SnSiC2 (space group P63mc), P3m1 order with 50% unlike pairs by HSE06@PBE => computed band gap 1.96 eV
Gd₄Ir₉Ge₅ (space group R3̄m) by PBE+U => formation energy -0.69 eV per atom
BaFe₂HfO₆ (space group P4/mmm), using the BaAl₂HfO₆ cell parameters by LDA (remark: doubtful) => magnetic moment 0.41 μB per atom
TaNb₅N₆ (space group Cm) by LDA (remark: doubtful: it includes the strain energy of another functional's geometry) => formation energy -1.75 eV per atom
ErNbO₄ (erbium niobate) (space group I4̄m2), +1% biaxial strain parallel to (001) by SevenNet-l3i5 (machine-learned potential) => volume 15.1 Å³ per atom
ordered Ge₀.₅Sn₀.₅O₂ (space group P2₁/c), +1.6% biaxial strain parallel to (001) by PBE => lattice constant a 5.627 Å, lattice constant b 4.767 Å, lattice constant c 5.526 Å, density 6.230 g/cm³, mean distance to the nearest neighbour 1.936 Å, shortest distance from Sn to its first shell of neighbours 2.053 Å
SrHfP2 (space group R-3m), at 2 GPa by revPBE (remark: without LO-TO splitting) => highest zone-center phonon 327 cm⁻¹
BeCdO₂ (space group P3m1) by AM05 => volume 11.1 Å³ per atom
cubic perovskite STO by GW (G0W0 from PBE) => computed band gap 3.27 eV; vs experiment: band gap 3.2 eV (bulk)
Mo₄CoPtNi₂ (space group P4/mmm) by WC => density of states within about 0.2 eV of the Fermi level 0.795 states/eV per atom, spin polarisation near the Fermi level 5.72 %, largest spin moment on one atom 0.778 μB
YBaCuFeO5 (space group P4mm), -1.5% biaxial strain in the (001) plane by PBE => density of states within about 0.2 eV of the Fermi level 0.194 states/eV per atom, largest spin moment on one atom 3.286 μB, energy relative to the unstrained cell 6.295 meV/atom
Ti₃GeO₈ (space group Cmmm) by PBEsol => computed band gap 1.42 eV